amorphous In-Ga-Zn-O (In:Ga:Zn = 3:2:1), O atom (bonded to 2 In and 2 Ga; to 2 In and 1 Ga without the defect; 3.15 Å from the defect) at an O vacancy holding one H (charge -1; as H on metal; the missing O was bonded to 2 In, 1 Ga and 1 Zn; nearest metals Ga at 2.1 Å, In at 2.1 Å, Zn at 2.5 Å, In at 2.5 Å and In at 3.6 Å)
functional: r²SCAN
remark: such values missed their lab check; a learned potential made the glass; metals trap two of the electrons, and in HSE06 such forms are almost never as stable as charge +1; includes a lasting rearrangement of the glass
¹⁷O quadrupolar coupling constant C_Q: 3.18 MHz
asymmetry η$_{Q}$ of the quadrupole coupling tensor: 0.72

amorphous In-Ga-Zn-O (In:Ga:Zn = 3:1:1), O atom (bonded to 2 In, 1 Ga and 1 Zn at 2.00 to 2.29 Å), quenched structure 8, no defects
functional: HSE06 on r2SCAN geometries
remark: such values missed their lab check; a learned potential made the glass
¹⁷O quadrupolar coupling constant C_Q: 2.81 MHz